Formula & Symmetry & System & Functional & Result \\
\hline
TiZr3 & Pm-3m & - & N12-SX & density of states within about 0.2 eV of the Fermi level 1.034 states/eV per atom; mean Fermi velocity 5.242 10⁵ m/s \\
Ge3C & P63mc & - & LDA & density of states within about 0.2 eV of the Fermi level 0.186 states/eV per atom \\
FeN4 & P-1 & -3% biaxial strain parallel to (001) & LDA & density of states within about 0.2 eV of the Fermi level 0.347 states/eV per atom; spin polarisation near the Fermi level -38.50 %; largest spin moment on one atom 0.157 μB \\
Ti5Nb3 & P4/mmm & - & r2SCAN+D3(BJ)-ATM & density of states within about 0.2 eV of the Fermi level 1.678 states/eV per atom \\
NbRhAl2 & P4/mmm & - & PBEsol & density of states within about 0.2 eV of the Fermi level 0.387 states/eV per atom; shear modulus (Hill average) 88.01 GPa; Young's modulus (Hill average) 226.4 GPa; elastic constant C11 299.8 GPa; elastic constant C12 108.1 GPa; elastic constant C13 137.4 GPa \\
Ga2Se2Te & R3m & constrained to the Sb2Se2Te lattice & LDA & density of states within about 0.2 eV of the Fermi level 0.528 states/eV per atom \\
ordered YSb0.2P0.8 & Immm & +4.5% [010]/[001] shear strain & OFR2 & density of states within about 0.2 eV of the Fermi level 0.115 states/eV per atom \\
ScW2Al4 & I4/mmm & - & WC & density of states within about 0.2 eV of the Fermi level 0.480 states/eV per atom \\
ScPt2Ga & P63/mmc & - & HSEsol & density of states within about 0.2 eV of the Fermi level 0.507 states/eV per atom \\
WOBr3 & C2/m & +2% uniaxial strain along [100], other dimensions held & HSE06 & density of states within about 0.2 eV of the Fermi level 0.464 states/eV per atom \\
ScZn2GaAl & Imm2 & - & r2SCAN & density of states within about 0.2 eV of the Fermi level 0.228 states/eV per atom; shear modulus (Hill average) 55.02 GPa; Young's modulus (Hill average) 137.3 GPa; Poisson's ratio (Hill average) 0.248; longitudinal speed of sound in a polycrystal 5.535 km/s; transverse speed of sound in a polycrystal 3.204 km/s \\
Nb4ZnSiC2 & P-6m2 & - & N12 & density of states within about 0.2 eV of the Fermi level 0.431 states/eV per atom \\
ZrRh2 & Fd-3m & on the lattice of ZrCo2 & PBEsol & density of states within about 0.2 eV of the Fermi level 0.845 states/eV per atom \\
SrAl & Cmcm & - & OFR2 & density of states within about 0.2 eV of the Fermi level 0.880 states/eV per atom; mean Fermi velocity 3.198 10⁵ m/s \\
Pt3Cu & Cmmm & - & HSE06 & density of states within about 0.2 eV of the Fermi level 0.557 states/eV per atom; mean Fermi velocity 6.651 10⁵ m/s \\
antiperovskite Ni3ZnC & - & - & LDA & density of states within about 0.2 eV of the Fermi level 0.932 states/eV per atom \\